Calculations on Sr2PbO4 (space group Cmce, no. 64) with PBEsol+D3(BJ) yield a maximum zone-centre phonon frequency ω_max of the modelled cell of 657.5 cm⁻¹. With BEEF-vdW, we obtain for Fe2ScO (space group I41/amd, no. 141) (on the lattice of Fe2InO) a computed E_g of 0.0 eV. Calculations on MnIrZn4 (space group C2/m, no. 12) (+0.5% uniaxial strain along [100]) with r²SCAN yield a magnetization M of 0.0 μB per atom. Calculations on Cs2Eu2AsSb (space group P4mm, no. 99) with SevenNet-0 (machine-learned potential) (remark: doubtful: it relaxed to a cell whose proportions differ from the given one's by over 8%) yield a second-order elastic constant C44 of 6.83 GPa, a Poisson's ratio (Voigt–Reuss–Hill average) of 0.287, a longitudinal acoustic velocity (polycrystalline average) of 2.296 km/s, a speed of sound (shear waves, polycrystal) of 1.255 km/s and a θ_D^el of 118.9 K. With DFT-LDA, we obtain for HgPb4SSe4 (space group R3m, no. 160) an effective mass of electrons of 0.13 m_0. When unstrained NiAl3 (Pnma) is measured, the band gap is 0 eV (metallic, no gap). With HSE, we obtain for NiAl3 (space group P63/mmc) (on the lattice of IrAl3) a computed E_g of 0.0 eV. With HSEsol, we obtain for MoMn2Al5 (space group I4/mmm, no. 139) (-4.5% uniaxial strain along [100]) a computed E_g of 0.0 eV. Calculations on Nb2S5 (space group C2/m, no. 12) with MACE-MPA-0 (machine-learned potential) yield a volume of 24 Å³/atom.